Computed values

According to HSE06 hybrid DFT, Nb on Zr's site next to interstitial F in monoclinic ZrO2 [P21/c] (charge -1, spin 1/2, about C1 symmetry, nucleus: Zr with 7 O at 2.04 to 2.30 Å, 3.8 Å from the atom with the most spin) (remark: hardly checked against measurements for such a metal; the isotropic part lacks core polarization) has an axial ⁹¹Zr hyperfine coupling b (A∥ = a + 2b) of -0.93 MHz.
According to PBEsol on HSE06 geometries, a pair made of Sc at the Hf position and La at the Zr position in ordered Hf0.5Zr0.5O2 [Pc, monoclinic] (polar orthorhombic phase, Hf and Zr in alternate (001) planes, charge -1, spin 1/2, about C1 symmetry, nucleus: Zr with 7 O at 2.03 to 2.28 Å, 2.09 Å from the atom with the most spin) (remark: this charge is never the stable one; the isotropic part lacks core polarization) has an axial ⁹¹Zr hyperfine coupling b (A∥ = a + 2b) of -0.63 MHz.